Relaxed structures from a DFT study of Sr on Zr's site next to interstitial F in ZrO2 (P21/c)

They can include metastable forms and reference structures, such as a clean host or a free molecule. Learned potentials proposed many of the starting structures, and made any amorphous part.

A periodic cell (FO96SrZr47, charge -3), relaxed in HSE06:
145
Lattice="-4.2653 -10.3944 -5.2491 4.2653 -10.3944 5.2491 -11.1837 5.1972 5.2491" pbc="T T T"
Zr -3.363 -10.17 -3.72
O -4.945 -9.07 -2.688
O -4.483 -11.73 -2.464
O -4.474 -6.55 -2.49
O -2.6 -14.674 -1.849
O -7.772 -9.552 -1.843
O -2.589 -9.493 -1.838
O -2.666 -4.42 -1.791
Zr -6.046 -10.616 -1.53
Zr -6.047 -5.405 -1.522
Zr -3.807 -13.206 -1.101
Zr -8.946 -8.045 -1.134
Zr -3.809 -8.028 -1.083
O -7.244 -12.115 -0.817
O -2.119 -12.071 -0.787
O -12.391 -6.907 -0.808
O -7.227 -6.941 -0.832
O -2.085 -6.935 -0.781
O -2.029 -2.059 -0.796
O -2.096 -17.21 -0.706
O -5.377 -14.31 -0.136
O -0.244 -14.287 -0.129
O -10.52 -9.147 -0.133
O -5.381 -9.146 -0.104
O -0.21 -9.111 -0.139
O -5.403 -3.967 -0.108
O -0.203 -3.992 -0.104
O -10.512 -3.939 -0.144
O -0.125 -19.344 0.052
O -4.927 -11.656 0.133
O -10.06 -6.483 0.089
O -4.915 -6.488 0.121
O -3.055 -13.858 0.795
O -8.201 -8.707 0.772
O -3.051 -8.703 0.799
O -13.243 -3.547 0.776
O -8.208 -3.49 0.753
O -3.111 -3.499 0.885
Zr -1.313 -17.931 1.144
Zr -6.497 -12.778 1.086
Zr -1.321 -12.755 1.099
Zr -11.645 -7.583 1.074
Zr -6.497 -7.598 1.083
Zr -1.335 -7.585 1.114
Zr -11.625 -2.375 1.086
Zr -6.512 -2.38 1.108
Zr -1.338 -2.418 1.082
Zr -4.2 0.236 1.433
Zr -4.235 -15.365 1.515
Zr 0.911 -15.357 1.529
Zr -9.422 -10.194 1.527
Zr -4.245 -10.187 1.543
Zr 0.936 -10.084 1.465
Zr -9.393 -4.987 1.474
Zr -4.268 -4.998 1.533
Zr 0.914 -4.99 1.518
O -2.493 -16.373 1.838
O -7.698 -11.287 1.823
O -2.55 -11.296 1.843
O -12.82 -6.104 1.843
O -7.677 -6.097 1.773
O -2.545 -6.105 1.829
O -7.715 -0.887 1.825
O -2.496 -0.86 1.775
O -0.668 -14.257 2.499
O -5.806 -14.247 2.486
O -5.828 -9.062 2.505
O -0.73 -9.109 2.498
O -10.965 -9.035 2.495
O -10.954 -3.865 2.482
O -5.825 -3.868 2.496
O -0.667 -3.886 2.502
O -5.814 1.332 2.492
O -5.33 -16.933 2.731
O -5.376 -11.719 2.739
O -0.212 -11.747 2.728
O -10.486 -6.521 2.72
O -5.375 -6.545 2.733
O -0.227 -6.548 2.748
O -10.511 -1.319 2.721
O -10.507 -11.663 2.788
O 1.793 -8.785 2.831
O -5.374 -1.334 2.751
O -8.594 -4.272 3.273
O -8.603 -14.7 3.427
O -3.505 -14.705 3.434
O -8.638 -9.493 3.4
O -3.507 -9.516 3.429
O -3.514 -4.339 3.44
O -8.651 0.925 3.396
Zr -6.924 -15.819 3.703
Zr -12.074 -10.601 3.746
Zr -6.93 -10.596 3.718
Zr -1.745 -10.608 3.731
Zr -12.071 -5.428 3.708
Zr -6.933 -5.414 3.698
Zr -1.779 -5.424 3.725
Zr -12.086 -0.234 3.727
Zr -6.94 -0.212 3.709
Zr -4.686 -13.198 4.134
Zr -9.84 -8.003 4.14
Zr 0.523 -8.045 4.146
Zr -9.818 -2.83 4.075
Zr -4.701 -2.827 4.145
Zr -9.886 2.425 4.136
Zr -9.815 -13.199 4.157
Zr 0.47 -13.223 4.175
Zr -4.694 -8.013 4.157
O -2.999 -12.093 4.443
O -8.124 -6.912 4.4
O -2.992 -6.905 4.444
O -8.154 -1.66 4.437
O -8.119 -12.08 4.455
F 0.897 -10.181 4.59
O -6.269 -9.128 5.128
O -1.209 -9.086 5.144
O -6.241 -3.949 5.091
O -10.976 -6.451 5.314
O -5.812 -6.452 5.324
O -0.735 -11.721 5.399
O -10.919 -11.587 5.381
O -5.795 -11.647 5.357
O -0.67 -6.419 5.359
O -10.934 -1.301 5.373
O -5.834 -1.294 5.394
O -10.859 3.863 5.491
O -8.932 -3.663 5.716
O -9.078 -8.715 6.02
O -3.954 -8.659 6.049
O -3.915 -3.489 6.026
O -9.051 1.671 6.024
O 1.147 -8.465 6.207
Zr -2.2 -7.581 6.336
Zr -7.387 -7.527 6.361
Zr -7.429 -2.418 6.356
Zr -5.152 -10.142 6.78
Zr -5.13 -4.991 6.774
O -8.69 -6.145 6.937
O -8.576 -11.311 7.083
O -3.379 -6.059 7.06
O -8.573 -0.905 7.089
O -6.531 -3.739 7.688
O -6.757 -9.074 7.763
O -6.135 -6.593 7.887
Sr -7.947 -5.282 9.027

A periodic cell (FO96SrZr47, charge -3), relaxed in DD-r2SCAN (20.6% exact exchange):
145
Lattice="-4.2734 -10.3983 -5.2344 4.2734 -10.3983 5.2344 -11.1317 5.1992 5.2344" pbc="T T T"
Zr -3.372 -10.177 -3.7
O -4.949 -9.069 -2.665
O -4.475 -11.734 -2.454
O -4.467 -6.552 -2.477
O -2.617 -14.697 -1.816
O -7.775 -9.577 -1.809
O -2.608 -9.519 -1.802
O -2.686 -4.441 -1.754
Zr -6.036 -10.614 -1.515
Zr -6.037 -5.401 -1.504
Zr -3.804 -13.204 -1.088
Zr -8.927 -8.042 -1.122
Zr -3.805 -8.024 -1.071
O -7.212 -12.141 -0.825
O -2.1 -12.098 -0.794
O -7.193 -6.968 -0.842
O -2.067 -6.96 -0.79
O -12.346 -6.931 -0.814
O -2.016 -2.073 -0.801
O -2.088 -17.224 -0.697
O -5.37 -14.317 -0.119
O -0.252 -14.295 -0.111
O -10.5 -9.153 -0.117
O -5.373 -9.151 -0.088
O -0.222 -9.114 -0.123
O -5.397 -3.968 -0.09
O -0.212 -3.995 -0.086
O -10.493 -3.941 -0.13
O -0.135 -19.352 0.064
O -4.907 -11.657 0.136
O -10.026 -6.485 0.09
O -4.896 -6.485 0.126
O -3.061 -13.839 0.825
O -8.193 -8.687 0.799
O -3.058 -8.678 0.829
O -13.221 -3.524 0.804
O -8.203 -3.462 0.779
O -3.121 -3.465 0.914
Zr -6.475 -12.787 1.092
Zr -1.313 -12.762 1.108
Zr -11.608 -7.59 1.081
Zr -6.475 -7.604 1.09
Zr -1.327 -7.589 1.12
Zr -11.588 -2.377 1.091
Zr -6.49 -2.386 1.114
Zr -1.332 -2.42 1.09
Zr -1.31 -17.941 1.154
Zr -4.188 0.23 1.441
Zr -4.22 -15.377 1.521
Zr 0.909 -15.367 1.538
Zr -9.396 -10.205 1.531
Zr -4.23 -10.193 1.548
Zr 0.935 -10.091 1.472
Zr -9.363 -4.992 1.475
Zr -4.252 -4.999 1.538
Zr 0.912 -4.996 1.525
O -2.465 -16.357 1.829
O -7.656 -11.268 1.807
O -2.518 -11.272 1.826
O -12.765 -6.086 1.829
O -7.632 -6.073 1.753
O -2.514 -6.076 1.809
O -7.671 -0.865 1.809
O -2.466 -0.835 1.761
O -0.666 -14.255 2.512
O -5.788 -14.249 2.494
O -5.809 -9.06 2.514
O -0.719 -9.105 2.51
O -10.935 -9.037 2.505
O -10.925 -3.864 2.488
O -5.808 -3.863 2.505
O -0.666 -3.881 2.511
O -5.797 1.336 2.501
O -5.301 -16.94 2.726
O -5.346 -11.724 2.734
O -0.191 -11.745 2.726
O -10.441 -6.525 2.714
O -5.345 -6.546 2.73
O -0.213 -6.548 2.745
O -10.467 -1.319 2.715
O -5.341 -1.332 2.746
O -10.465 -11.669 2.788
O 1.81 -8.77 2.821
O -8.573 -4.293 3.279
O -8.583 -14.725 3.446
O -8.618 -9.517 3.418
O -3.501 -9.541 3.449
O -8.629 0.906 3.412
O -3.504 -14.738 3.458
O -3.51 -4.361 3.46
Zr -6.892 -15.819 3.702
Zr -12.027 -10.599 3.748
Zr -6.898 -10.594 3.717
Zr -1.727 -10.605 3.731
Zr -12.024 -5.424 3.706
Zr -6.902 -5.408 3.698
Zr -1.762 -5.418 3.725
Zr -12.04 -0.226 3.728
Zr -6.908 -0.208 3.71
Zr -4.661 -13.197 4.13
Zr -9.799 -8 4.138
Zr 0.537 -8.039 4.143
Zr -9.781 -2.827 4.067
Zr -4.677 -2.82 4.146
Zr -9.845 2.43 4.135
Zr -9.778 -13.199 4.154
Zr 0.481 -13.218 4.173
Zr -4.668 -8.008 4.154
O -8.064 -12.105 4.434
O -2.956 -12.123 4.414
O -8.072 -6.933 4.379
O -2.951 -6.929 4.42
O -8.104 -1.68 4.416
F 0.912 -10.175 4.576
O -6.241 -9.131 5.129
O -1.191 -9.093 5.145
O -6.213 -3.952 5.093
O -5.751 -11.646 5.344
O -5.771 -6.452 5.316
O -10.918 -6.449 5.305
O -0.642 -6.42 5.346
O -0.709 -11.721 5.388
O -10.862 -11.591 5.373
O -10.875 -1.301 5.362
O -5.797 -1.296 5.386
O -10.805 3.868 5.477
O -8.894 -3.667 5.699
O -9.046 -8.697 6.031
O -3.897 -3.468 6.037
O -9.017 1.69 6.034
O -3.936 -8.639 6.059
O 1.152 -8.46 6.212
Zr -2.171 -7.586 6.328
Zr -7.342 -7.535 6.354
Zr -7.4 -2.434 6.354
Zr -5.112 -10.149 6.77
Zr -5.094 -4.995 6.764
O -8.625 -6.13 6.915
O -3.329 -6.038 7.03
O -8.513 -11.29 7.056
O -8.515 -0.891 7.067
O -6.488 -3.74 7.681
O -6.716 -9.074 7.757
O -6.085 -6.595 7.873
Sr -7.897 -5.279 9.015

A periodic cell (FO96SrZr47, charge -3), relaxed in r2SCAN:
145
Lattice="-4.2817 -10.4501 -5.2588 4.2817 -10.4501 5.2588 -11.1779 5.2251 5.2588" pbc="T T T"
Zr -3.381 -10.224 -3.72
O -4.967 -9.115 -2.679
O -4.484 -11.794 -2.465
O -4.476 -6.587 -2.488
O -2.624 -14.774 -1.82
O -7.8 -9.628 -1.812
O -2.616 -9.571 -1.806
O -2.693 -4.466 -1.758
Zr -6.053 -10.672 -1.519
Zr -6.055 -5.433 -1.51
Zr -3.818 -13.275 -1.095
Zr -8.959 -8.086 -1.129
Zr -3.819 -8.069 -1.078
O -7.217 -7.006 -0.85
O -7.236 -12.205 -0.832
O -2.106 -12.163 -0.803
O -12.389 -6.969 -0.822
O -2.073 -6.999 -0.799
O -2.022 -2.084 -0.808
O -2.095 -17.312 -0.703
O -5.392 -14.389 -0.12
O -0.257 -14.367 -0.113
O -10.54 -9.2 -0.118
O -5.396 -9.197 -0.089
O -0.226 -9.161 -0.125
O -10.535 -3.962 -0.132
O -5.42 -3.988 -0.092
O -0.217 -4.015 -0.087
O -0.14 -19.448 0.061
O -4.921 -11.714 0.137
O -10.059 -6.516 0.092
O -4.91 -6.517 0.126
O -3.074 -13.904 0.834
O -8.223 -8.727 0.808
O -3.071 -8.718 0.837
O -13.269 -3.538 0.813
O -8.235 -3.475 0.789
O -3.133 -3.479 0.922
Zr -6.498 -12.846 1.1
Zr -1.317 -12.821 1.115
Zr -11.649 -7.624 1.088
Zr -6.497 -7.638 1.097
Zr -1.332 -7.622 1.128
Zr -11.628 -2.384 1.099
Zr -6.513 -2.393 1.122
Zr -1.337 -2.428 1.097
Zr -1.314 -18.027 1.162
Zr -4.206 0.234 1.448
Zr -4.239 -15.448 1.526
Zr 0.909 -15.438 1.543
Zr -9.432 -10.25 1.536
Zr 0.933 -10.135 1.476
Zr -9.401 -5.013 1.48
Zr -4.272 -5.02 1.542
Zr 0.911 -5.017 1.531
Zr -4.248 -10.24 1.553
O -2.475 -16.434 1.832
O -7.685 -11.321 1.811
O -2.529 -11.325 1.829
O -12.812 -6.112 1.831
O -7.66 -6.1 1.755
O -2.525 -6.103 1.813
O -7.699 -0.863 1.811
O -2.478 -0.839 1.768
O -5.816 -14.319 2.505
O -0.674 -14.325 2.522
O -10.98 -9.083 2.515
O -5.836 -9.105 2.525
O -0.729 -9.15 2.52
O -10.97 -3.883 2.499
O -5.835 -3.882 2.515
O -0.675 -3.9 2.521
O -5.824 1.343 2.512
O -5.32 -17.025 2.74
O -5.365 -11.783 2.747
O -0.19 -11.802 2.74
O -10.479 -6.559 2.728
O -5.363 -6.579 2.743
O -10.503 -1.325 2.729
O -10.503 -11.729 2.8
O 1.812 -8.818 2.84
O -0.215 -6.582 2.76
O -5.36 -1.339 2.76
O -8.61 -4.321 3.302
O -8.653 -9.568 3.439
O -8.664 0.909 3.433
O -8.62 -14.803 3.467
O -3.522 -14.816 3.48
O -3.518 -9.593 3.47
O -3.527 -4.385 3.479
Zr -6.92 -15.903 3.721
Zr -6.924 -10.651 3.736
Zr -12.069 -5.456 3.725
Zr -6.929 -5.441 3.716
Zr -1.771 -5.449 3.744
Zr -12.086 -0.233 3.747
Zr -6.935 -0.212 3.728
Zr -12.072 -10.657 3.768
Zr -1.736 -10.662 3.751
Zr -4.685 -13.267 4.147
Zr -9.824 -2.846 4.085
Zr -9.819 -13.268 4.172
Zr 0.475 -13.288 4.191
Zr -4.691 -8.053 4.172
Zr 0.531 -8.083 4.163
Zr -9.842 -8.045 4.155
Zr -4.699 -2.839 4.162
Zr -9.889 2.438 4.152
O -8.098 -12.169 4.449
O -2.971 -12.187 4.429
O -8.106 -6.97 4.394
O -2.967 -6.967 4.435
O -8.137 -1.692 4.428
F 0.918 -10.225 4.608
O -6.244 -3.973 5.114
O -6.273 -9.177 5.152
O -1.205 -9.139 5.168
O -10.96 -6.482 5.331
O -5.794 -6.484 5.341
O -0.715 -11.78 5.414
O -5.775 -11.703 5.37
O -10.904 -11.648 5.399
O -0.648 -6.451 5.374
O -10.918 -1.307 5.388
O -5.82 -1.301 5.411
O -10.848 3.89 5.502
O -8.933 -3.677 5.733
O -9.086 -8.737 6.063
O -3.958 -8.677 6.091
O -3.919 -3.483 6.07
O -9.058 1.7 6.068
O 1.146 -8.497 6.25
Zr -7.374 -7.568 6.384
Zr -2.184 -7.62 6.36
Zr -7.428 -2.437 6.382
Zr -5.142 -10.195 6.799
Zr -5.122 -5.017 6.792
O -8.664 -6.156 6.942
O -8.551 -11.342 7.084
O -3.35 -6.066 7.058
O -8.556 -0.896 7.096
O -6.525 -3.76 7.715
O -6.754 -9.117 7.793
O -6.114 -6.628 7.911
Sr -7.934 -5.309 9.054
